F1 Fe1 O3 Te1 (space group P21/c)
functional: r2SCAN+rVV10
largest atomic moment: 3.88 μB
magnetisation: 0.00 T
lead of parallel spins over the best other order: -35 meV per magnetic atom

Ba2 Bi1 Eu1 O6 (space group P-1)
functional: r2SCAN+rVV10
volume: 16 Å³ per atom

cadmium(II) telluride
functional: HSEsol
calculated least direct gap: 1.51 eV
calculated band gap with spin-orbit coupling: 1.21 eV
density: 5.87 g/cm³
energy above competing phases: -317 meV/atom
observed: band gap = 1.44 eV (cubic, direct), band gap = 1.44 eV (β, 300 K), density = 5.86 g/cm³ (cubic)

Al2 Ga1 Ta1 (space group I4/mmm)
functional: DFT-r2SCAN
volume: 16 Å³ per atom

C1 Cl2 N1 Sc3 (space group P2/m)
functional: r2SCAN+rVV10
calculated least direct gap: 0.30 eV

Co2 Cs2 O5 (space group Aea2)
functional: r2SCAN+U
density: 3.99 g/cm³

K2NiCoF6 (space group P4/mmm)
functional: r2SCAN+U
calculated least direct gap: 3.92 eV

B6 Mg4 O5 Sc4 (space group R-3m)
functional: DFT-PBE
density: 3.66 g/cm³
energy above competing phases: 25 meV/atom
cohesive energy: 5.81 eV/atom
states at Fermi level: 0.23 per eV per atom

MnVS2 (space group R-3m)
functional: DFT-r2SCAN
density: 4.23 g/cm³
energy above competing phases: 72 meV/atom
cohesive energy: 4.60 eV/atom

Ru1 Sc2 Si2 (space group C2/m)
functional: DFT-r2SCAN
density: 4.79 g/cm³
energy above competing phases: 2 meV/atom
cohesive energy: 5.67 eV/atom
states at Fermi level: 0.55 per eV per atom

H5 N2 Na1 (space group Cc)
functional: DFT-r2SCAN
volume: 10 Å³ per atom

N2 Ta3 Zr1 (space group P4mm), spin polarization neglected
functional: DFT-r2SCAN
density: 13.32 g/cm³
cohesive energy: 7.52 eV/atom
states at Fermi level: 0.561 per eV per atom